RuFeRhGa (F-43m)
functional: PBEsol
density of states N(E) averaged over approximately EF ± 0.4 eV: 0.642 states/eV per atom
spin polarisation in the vicinity of the Fermi level: 39.99 %
max. atomic spin moment ms: 3.089 μB

monoclinic TbHO2, (010)-oriented surface, slab thickness = 7.3 Å
functional: PET-OMat-S (machine-learned potential)
specific surface energy: 0.90 J/m^2

AlCoRh2 (Fm-3m)
functional: HSE06
net magnetic moment μ: 0.64 μB/atom

Cs2SnHg2Te4 (P-1), neutral Hg vacancy, 36-atom cell
functional: PBEsol
remark: doubtful: a reported test of magnetic order or of stability may not show what is said of it
maximum host-atom displacement: 1.464 Å

Nb6MoSn (Pm-3)
functional: v2-sregTM
density of states N(E) averaged over approximately EF ± 0.4 eV: 0.748 states/eV per atom

NbLaBa2O6 (C2/m), substitutional Ag impurity at the Nb site (AgNb), substituted fraction x = 1/4
functional: HSE06
remark: doubtful: it includes the strain energy of another functional's geometry
substitutional energy: 12.73 eV

RuCoSrGe2 (I-4m2), (100)-oriented surface, slab thickness = 6.2 Å
functional: PET-OMat-S (machine-learned potential)
specific surface energy: 1.33 J/m^2

CrKO2 (P63/mmc)
functional: PBEsol
remark: not the ground state
net magnetic moment μ: 0.75 μB/atom

Sc3AgAl3Ge2 (P-62m), (10-10) surface, 11.7 Å film
functional: LDA
remark: doubtful: it includes the strain energy of another functional's geometry
specific surface energy: 1.38 J/m^2

Sn2Ag5Au5 (C2/m), substitutional Pd impurity at the Au site (PdAu) (next to 7 Ag, 3 Au and 2 Sn), substituted fraction x = 1/15
functional: PBEsol
remark: doubtful
substitutional energy: -0.35 eV

Ag2Au2Mg3 (R-3m), (0001)-oriented surface, slab thickness = 20.1 Å
functional: HSE06
remark: doubtful
density of states N(E) averaged over approximately EF ± 0.2 eV: 0.228 states/eV per atom

GaPt2Zr2 (C2/c)
functional: PET-OMat-S (machine-learned potential)
ΔHf: -0.94 eV per atom

Y3Rh2PdIn3 (P-62m)
functional: rev-vdW-DF2
density of states N(E) averaged over approximately EF ± 0.2 eV: 0.686 states/eV per atom

BiInRbH (R3m), substitutional Te impurity at the Bi site (TeBi), substituted fraction x = 1/8
functional: r2SCAN
remark: doubtful: the moment doesn't fit the electron count, so bands are partly filled on this k-mesh
total magnetic moment per cell: 0.556 μB
max. atomic spin moment ms: 0.068 μB

NbAsSe5 (P21/m), sheet, 1 layer
functional: HSE06+D3(BJ)
remark: doubtful: it includes the strain energy of another functional's geometry
ΔHf: -0.33 eV per atom

Zn4S3Te (R3m), (11-20) surface, 5.9 Å film
functional: HSE12s+SOC
calculated bandgap: 2.86 eV

Ba2CaAu3Sn4 (P-4m2), neutral Ca-on-Ba antisite, 30-atom cell
functional: HSE06
density of states N(E) averaged over approximately EF ± 0.4 eV: 0.407 states/eV per atom

Zr3MgN4 (I4/mmm), substitutional As impurity at the N site (AsN) (next to 2 Mg and 4 Zr), substituted fraction x = 1/20
functional: r2SCAN
unit-cell edge length a: 4.569 Å
lattice constant c: 9.267 Å
mean dopant–neighbour distance over the 6 closest atoms: 2.485 Å
atomic volume change ΔΩ/Ω0: 3.598 %

Sc5Sb4S (I4/mmm), (100)-oriented surface, slab thickness = 8.1 Å
functional: r²SCAN+D3(BJ)-ATM
WF: 3.95 eV

ordered Mg0.125Zn0.875Se0.25Te0.75 (Cm), substitutional In impurity at the Zn site (InZn) (site 6 of 7), substituted fraction x = 1/14
functional: HSE06
substitutional energy: 1.40 eV

MnIr3 (P63/mmc)
functional: r2SCAN
remark: not the ground state
transverse acoustic velocity vT in polycrystalline form: 2.543 km/s
elastic Debye temperature θD: 351.3 K

Ca5ZnO6 (C2/m), (010) surface, 10.0 Å film
functional: HSE06
specific surface energy: 1.43 J/m^2

CuZrHf4 (P4/mmm), substitutional Ti impurity at the Zr site (TiZr), substituted fraction x = 1/4
functional: r2SCAN
substitutional energy: 0.24 eV

Au2Ba3Ge4, thin (001)-oriented layer, thickness ≈ 9 Å, indices referred to the ordered cell, Ca substituted for the outermost Ba
functional: HSE03
density of states N(E) averaged over approximately EF ± 0.2 eV: 0.576 states/eV per atom

TiAl3-type Pd3In (I4/mmm), Ag substituting for Pd (site 1 of 2), 1 in 24
functional: r²SCAN+rVV10
substitutional energy: 0.20 eV

half-Heusler RuZrSb
functional: LDA
density of states N(E) averaged over approximately EF ± 0.2 eV: 1.411 states/eV per atom
mean Fermi velocity ⟨vF⟩: 2.685 10⁵ m/s

Ti4N3 (I4/mmm), (100)-oriented surface, slab thickness = 4.2 Å
functional: r2SCAN
nearest-neighbor distance averaged over all atoms: 2.053 Å
vertical distance between the film's topmost and bottommost nuclei: 2.353 Å
separation of the closest pair of atoms: 2.005 Å

ZnY6GeN8 (P-42m), neutral Y self-interstitial (Y(i)), 32-atom supercell
functional: PBEsol
calculated maximum bandgap in the neighbourhood of the Fermi energy: 0.784 eV
calculated gap between the highest occupied and lowest unoccupied levels: 0.000 eV

AgPd5Sc4 (P4/mmm), (110)-oriented surface, slab thickness = 4.7 Å
functional: r2SCAN
density of states N(E) averaged over approximately EF ± 0.2 eV: 0.662 states/eV per atom

Ni2Cu2ScLa (P-3m1)
functional: HSE06
density of states N(E) averaged over approximately EF ± 0.4 eV: 0.417 states/eV per atom

Ga4Cu2NiSr (R-3m)
functional: HSE03
calculated bandgap: 0.00 eV

high-pressure orthorhombic FeP4, (001)-oriented surface, slab thickness = 10.9 Å
functional: PBEsol
WF: 5.30 eV